Calculated properties

Task: estimate the the Wannier-Mott model (on r²SCAN's masses and permittivity) result for rock-salt barium oxide in No. 225.
Answer: excitonic binding energy EB from the Mott–Wannier model 0.304 eV and Wannier-Mott exciton radius 6.1 angstrom

Task: estimate the the Wannier-Mott model (on r²SCAN's masses and permittivity) result for rhombohedral TlBa2TaO6 in No. 148.
Answer: excitonic binding energy EB from the Mott–Wannier model 0.192 eV and Wannier-Mott exciton radius 7.7 angstrom

Q: What does the Wannier-Mott model (on r²SCAN's masses and permittivity) give for trigonal KSiBO4 in No. 159?
A: The excitonic binding energy EB from the Mott–Wannier model is 0.819 eV and the Wannier-Mott exciton radius is 3.4 angstrom.